* Zn<sub>2</sub>VN<sub>3</sub> (#36), vanadium-on-zinc antisite defect: hybrid DFT (HSE06) (remark: further charges may be stable) (3+/2+) thermodynamic transition level above the valence band edge 0.69 eV, (3+/2+) thermodynamic transition level below the conduction band edge 1.65 eV, (2+/1+) thermodynamic transition level above the valence band edge 1.37 eV, (2+/1+) thermodynamic transition level below the conduction band edge 0.97 eV
* BaCu6Ge2S8 (Pbcm), Cu on Ba's site: hybrid DFT (HSE06) (1-/3-) thermodynamic transition level above the valence band edge 1.95 eV, (1-/3-) thermodynamic transition level below the conduction band edge 0.14 eV